DFT results

According to TASK, a Ge dangling bond (backed by two Si and one Ge) near the interface of SiO2 on relaxed Si0.25Ge0.75(001) (1.4 Å into the Si0.25Ge0.75 from interface 1) (remark: one site in one model; one charge is only metastable; the same calculation in HSE06 failed its lab check on Si and SiC) has an ε(+1/0) − E<sub>VBM</sub>, Si<sub>0.25</sub>Ge<sub>0.75</sub> of -0.32 eV.